Simulation summary

monoclinic In2TeSe in No. 8 by PBEsol+D3(BJ) (remark: doubtful: it includes the strain energy of another functional's geometry) -> E_form -0.28 eV/atom
Ca2MgZnN in P4/mmm by PBEsol -> E_form -0.48 eV/atom
YInSn in P3m1 by vdW-DF-cx (remark: doubtful: it includes the strain energy of another functional's geometry) -> E_form -0.45 eV/atom
tetragonal Rh-Pt-Zn compound RhPt2Zn in No. 139 by PET-OMat-S (machine-learned potential) -> E_form -0.25 eV/atom
rhombohedral Fe-Mn-Co compound Fe6MnCo2 in No. 148 by PET-OMat-S (machine-learned potential) -> E_form 0.01 eV/atom
orthorhombic Mg-Sc-Cu compound MgSc5Cu6 in No. 71 by PET-OMat-S (machine-learned potential) -> E_form -0.25 eV/atom
SnGe6Si in I-4 by PET-OMat-S (machine-learned potential) -> E_form 0.03 eV/atom
PbSbO2I in Cmcm by PBEsol -> E_form -1.21 eV/atom
triclinic Cu4Hg2SiGeS4Se4 in No. 1 by MACE-MPA-0 (machine-learned potential) -> E_form -0.31 eV/atom
monoclinic Pb4TeSe3 in No. 12 by PET-OMAD-S (machine-learned potential) -> E_form -0.44 eV/atom
hexagonal Nb4AlSiC2 in No. 187 by PBEsol -> E_form -0.62 eV/atom
hexagonal Y-Ni-Ga-Sn compound Y3NiGa3Sn2 in No. 189 by SOGGA (remark: doubtful: it includes the strain energy of another functional's geometry) -> E_form -0.70 eV/atom
orthorhombic Ti-Ir compound Ti3Ir in No. 71 by r2SCAN -> E_form -0.62 eV/atom
orthorhombic BiSb3SeTe5 in No. 44 by OFR2 (remark: doubtful: it includes the strain energy of another functional's geometry) -> E_form -0.01 eV/atom
tetragonal K2AsOF5 in No. 107 by PBEsol -> E_form -2.38 eV/atom
cubic Hf3ZrPd4Cu4In4 in No. 215 by PET-MAD-S 1.6 (machine-learned potential) -> E_form -0.50 eV/atom